DFT results

- Tl3Sr (Pm-3m), (111) facet, 16.9 Å thin film: DFT-r2SCAN surface energy 0.4 J/m²
- HfY2N3 (I4/mmm), Ta_Y defect, 1 of 10 replaced: DFT-r2SCAN density of states within about 0.4 eV of the Fermi level 0.199 states/eV per atom
- Sc5Ir4In (P4/mmm), (110) surface, 6.6 Å film: DFT-PBEsol surface energy 1.8 J/m²
- NaBS2 (R-3c), Te substituting for S (2-fold site), 1 in 24: DFT-HSE06 lattice constant a 15.24 Å, lattice constant c 7.661 Å, mean distance from the doped site to its 2 nearest neighbours 2.152 Å, change in volume per atom 2.752 %